Simulation summary

MS-PBEl gives B2Rh3Sc (P6/mmm) a cell volume per atom of 12.6 Å^3/atom.
PBEsol predicts that AlRu5W2 (Amm2) has a cell volume per atom of 14.0 Å^3/atom.
vdW-DF2 predicts that ordered InAs0.25Sb0.75 (Pmm2) has a cell volume per atom of 38.1 Å^3/atom.
PET-MAD-S 1.6 (machine-learned potential) gives wurtzite MgSe (P63mc) (+1% biaxial strain in the (0001) plane) a cell volume per atom of 26.7 Å^3/atom.
PBEsol gives CuPt-ordered Ga0.5Al0.5As a cell volume per atom of 22.8 Å^3/atom.
BLYP predicts that GeNi5Sn (P4/mmm) has a cell volume per atom of 14.2 Å^3/atom.
SCAN+rVV10 gives WZr3Se4Te4 (P3m1) a cell volume per atom of 26.6 Å^3/atom.
r²SCAN predicts that ordered GaP0.5Sb0.5 (Pmn21) has a cell volume per atom of 24.2 Å^3/atom.
r²SCAN gives ordered Ga0.75Al0.25Sb (P-43m) (at 8 GPa) a cell volume per atom of 25.9 Å^3/atom.
PBEsol predicts that Pd7V (I4/mmm) (+2% uniaxial strain along [110]) has a cell volume per atom of 14.4 Å^3/atom.
HSE06 gives ZnCd2O3 (Cc) a cell volume per atom of 14.7 Å^3/atom.
r²SCAN predicts that Nb2VMo (C2) has a cell volume per atom of 16.2 Å^3/atom.
SevenNet-0 (machine-learned potential) gives Al2Mo5Rh (P-4m2) a cell volume per atom of 15.3 Å^3/atom.
LDA gives AgCdCuS3SeSn (P1) (+1.5% biaxial strain in the (010) plane) a cell volume per atom of 22.6 Å^3/atom.
PBEsol predicts that As2GaIn5P4 (C2) has a cell volume per atom of 25.3 Å^3/atom.
PET-OMat-S (machine-learned potential) gives AuNb2Pt (P4/mmm) a cell volume per atom of 17.0 Å^3/atom.